First-principles data

r2SCAN predicts that SrCa2Mg2Ga2 (R-3m) has a K0 of 31 GPa.

r2SCAN predicts that Sr3Co4Ga4 (#217) has a K0 of 64 GPa.